Simulation summary

With r2SCAN, we obtain for Al4GaNPAs3 (space group Cm, monoclinic) a highest zone-centre vibration of the computed cell of 692.4 cm⁻¹ and an energy of mixing from Ga5NPAs3 and Al5NPAs3 in the Cm structure of 23.67 meV/atom.
With PBEsol, we obtain for Sn2GeSeS2 (space group Cm, monoclinic) a highest zone-centre vibration of the computed cell of 233.5 cm⁻¹.